{"compound": "amorphous In-Ga-Zn oxide (In:Ga:Zn = 3:1:2)", "system": "O atom (bonded to 1 In, 1 Ga and 2 Zn; 2.67 Å from the defect) at an O vacancy (charge +2; the missing O was bonded to 2 In, 1 Ga and 1 Zn; nearest metals In at 1.9 Å, Ga at 2.0 Å, In at 2.6 Å, In at 2.9 Å and Zn at 3.2 Å)", "method": "r2SCAN", "remark": "such values missed their lab check; a learned potential made the glass; includes a lasting rearrangement of the glass", "quadrupole coupling C_Q of ¹⁷O [MHz]": -2.64, "field-gradient asymmetry η": 0.62}
{"compound": "silicon (110) passivated with hydrogen except at the sites involved", "system": "reaction Ga(CH3)2* + H* → GaCH3* + CH4(g) (elimination from an adsorbed fragment; the group's CH3 leaves with the other site's H) at two bonded surface atoms (Ge-Ga(CH3)2 and Ge-H), calculated in a cell of 1.25 square nanometers", "method": "HSE06-D3(BJ)//r2SCAN+rVV10 with a CCSD(T) cluster correction", "remark": "not checked against measurements", "activation barrier [eV]": 2.12, "reverse barrier (from the adsorbed products) [eV]": 1.42}
{"compound": "Fe on Ga's site with added H near the interface of SiO2 on the polar faces of GaN", "system": "distance from interface 1 3.2 Å, within GaN, (0001) Ga-face in contact with SiO2", "method": "HISS", "remark": "one site in one model; its depth differs with its charge; not checked against measurements", "passivation reaction energy (negative if exothermic) exchanging atoms with H2 molecules (Fermi level at mid-gap of GaN) [eV]": -0.50}
{"compound": "indium zinc oxide (amorphous, 1 In per 1 Zn)", "system": "O atom (bonded to 3 In and 1 Zn; 3.28 Å from the defect) at interstitial H (charge -1; as a hydroxyl; nearest metals Zn at 2.5 Å, Zn at 2.7 Å, In at 2.8 Å, In at 2.8 Å and In at 3.0 Å)", "method": "r2SCAN", "remark": "not checked against measurements; a learned potential made the glass; it may ionize in a larger cell; metals trap two of the electrons, and in HSE06 such forms are almost never as stable as charge +1; without the cell's charged background, about 0.2 eV higher per unit of positive charge; with the core hole its sign may differ", "initial-state O 1s binding-energy shift (relative to its element's mean in the defect-free film) [eV]": -0.40, "initial-state O 1s binding-energy shift (relative to the same atom without the defect) [eV]": -0.03}
{"compound": "OH-terminated m-ZrO2(-111) (4.5 bridging OH nm⁻²)", "system": "C atom (bonded to 3 H and C; one of 2 alike) of intact adsorbed ZnEt2, adsorption density 0.75 nm⁻²", "method": "r2SCAN on r2SCAN+rVV10 geometries", "remark": "a bond of the surface opens", "Bader charge of C (ground state) [e]": 0.09, "Bader charge of C (with the core hole, counting its charge) [e]": -1.06, "adsorbate's gain of Bader electrons with the core hole (which overstates the charge transfer)": 0.11, "range of the initial-state C 1s shifts over the like atoms (highest less lowest) [eV]": 0.22}
{"compound": "near-interface Ge dangling bond backed by three Ge, GeO2 on Ge(110)", "system": "depth 0.7 Å in Ge at interface 2, E_F at the Ge valence-band maximum, relative to isolated H2 molecules", "method": "HISS", "remark": "one site in one model; not checked against measurements", "formation energy from the H-passivated site (charge +1) [eV]": 1.04, "formation energy from the H-passivated site (charge 0) [eV]": 0.89, "formation energy from the H-passivated site (charge -1) [eV]": 1.30}
{"compound": "Mg1 Se8 Zn7", "space_group": "#216", "system": "Bi substituting for Mg, ordered alloy", "method": "r2SCAN", "remark": "this charge state isn't settled", "Bader charge of the Bi atom (defect charge +2) [e]": 1.10}
{"compound": "F-covered α-quartz SiO2(0001) (9.7 F nm⁻²) with 2.8 HF nm⁻² adsorbed", "system": "removal of one surface atom as H2O(g), simulation cell with a 1.44 nm² cross-section parallel to the surface", "method": "RPBE//r2SCAN+rVV10", "remark": "not checked against measurements; a rebuilt layer, which a real surface needn't reach; an upper bound", "removal energy (at the easiest site found, with any ligands taken from the surface) [eV]": 0.35}
{"compound": "tetragonal (P42/nmc) Hf0.5Zr0.5O2:Sc,F with Sc at a cation-site fraction of 3.12% and F at an anion-site fraction of 1.56%", "system": "fully relaxed, single Zr16Hf15ScO63F SQS", "method": "r2SCAN", "remark": "not checked against measurements", "mean optical permittivity": 4.87}
{"compound": "gaseous LaH(NEtMe)2", "system": "name: bis(ethylmethylamido)hydridolanthanum", "method": "ωB97X-D3(BJ)", "Hirshfeld charge on the La atom [e]": 0.78, "Hirshfeld charge on the lone H on the central La [e]": -0.31, "least positive Hirshfeld charge on one ethylmethylamido ligand [e]": -0.26, "most positive Hirshfeld charge on one ethylmethylamido ligand [e]": -0.22}
{"compound": "diffusion of the pair of substitutional Si and a vacancy on Cu sites along the Σ5 (310)[001] symmetric tilt grain boundary in θ-CuAl2", "method": "RPBE", "remark": "not checked against measurements; the defect's lowest form includes an antisite, and might come apart; a path might leave an antisite behind; a lower path may exist", "migration barrier (along [001]) [eV]": 1.05, "migration barrier (along [1-30]) [eV]": 2.07, "migration barrier in the easiest direction minus the bulk's [eV]": 0.16, "migration barrier in the easiest direction minus the bulk's, plus the segregation energy [eV]": -0.22}
{"compound": "diffusion of the pair of substitutional Pd and a vacancy on Ni sites along the Σ5 (310)[001] symmetric tilt grain boundary in CsCl-type NiAl", "method": "PBEsol", "remark": "not checked against measurements; a path might leave an antisite behind; a lower path may exist", "migration barrier (along [1-30]) [eV]": 3.29, "migration barrier in the easiest direction minus the bulk's [eV]": -0.71, "migration barrier in the easiest direction minus the bulk's, plus the segregation energy [eV]": -1.48}